First-principles data

We ran transition-state theory on r²SCAN+rVV10 (no better than guessing on published processes) on the initial uptake of methylsilane with no inhibitor on Si(110), with one H on each top Si atom versus amorphous SiO2 with 4.1 OH per nm² (P_prec = 10 Pa) (remark: this method missed its lab check on sticking probabilities; first steps on ideal surfaces, not a film's selectivity; one patch of a glass that a learned potential made; the slab has a lower form; this approach missed its lab check on selectivity; uptake on H-terminated Si(110) may be too low) and found that its log10 of the uptake rate on H-terminated Si(110) over that on SiO2 (400 °C) is -8.5, its log10 of the uptake rate on H-terminated Si(110) over that on SiO2 (500 °C) is -7.2 and its log10 of the uptake rate on H-terminated Si(110) over that on SiO2 (600 °C) is -6.2.